Simulation summary

[DFT (LDA)] HfNbC2 (space group Fd-3m, #227): mean density of states in a window of roughly ±0.4 eV centred on EF = 0.303 states/eV per atom, energy relative to the ordered R-3m structure = -0.467 meV atom⁻¹
[DFT-PBE] HfZrTi2N4 (space group F222, #22): mean density of states in a window of roughly ±0.4 eV centred on EF = 0.411 states/eV per atom